Calculated properties

Task: estimate the hybrid DFT (HSE06) result for La4Ag3Au [No. 123].
Answer: density of states within about 0.2 eV of the Fermi level 0.596 states/eV per atom

Q: What does HSE12 give for ZrNi2Si2 [No. 139] (+2% biaxial strain parallel to (100), zero out-of-plane strain)?
A: The density of states within about 0.2 eV of the Fermi level is 0.328 states/eV per atom, the energy relative to the unstrained cell is 14.23 meV/atom and the mean in-plane stress, positive in tension is 8.033 GPa.

Q: What does DFT (r2SCAN) give for Ti4VC2N3 [No. 160]?
A: The volume is 9.6 Å³/atom.

Task: estimate the hybrid DFT (HSE06) result for CsRb2PO4 [I-42m].
Answer: density 3.965 g/cm³, mean distance to the nearest neighbour 2.061 Å, lattice constant a 6.587 Å, lattice constant c 7.698 Å and mean distance from the P site to its 4 nearest neighbours 1.549 Å